Pb5SnSe6 (P-3m1, #164), neutral Pb vacancy (site 1 of 3), 36-atom supercell, elemental reference states / PET-OMat-S (machine-learned potential) / formation energy: 1.34 eV
NaBiZr2O6 (C2/m) / HISS / calculated widest gap near the Fermi level: 4.750 eV / calculated gap between filled and empty levels: 4.750 eV